We ran transition-state theory on r2SCAN+rVV10 on RuO4 adsorbed on a full inhibitor layer of methanesulfonic acid (bound by MeSO3H + OH* → CH3SO3* + H2O; 3.4 per nm²) on a-SiO2 (4.1 OH/nm²) (1.45 nm² slab cell, gas phase at 10 Pa) (remark: not checked against measurements; one patch of a glass that a learned potential made; the slab has a lower form; with estimated vibrations) and found that its log10(equilibrium coverage) of the molecularly adsorbed species at 250 °C, as a fraction of sites and with reactions neglected is -6.9.

We ran HISS on substitutional F at the O site in amorphous InGaZnO4 (on O site, pre-defect bond distances 1.91 Å to Zn and 2.16/2.16/2.29 Å to In) (remark: a learned potential made the glass; not checked against measurements; one site in one model; includes a lasting rearrangement of the glass) and found that its transition level ε(−/+) measured down from the CBM is -0.87 eV.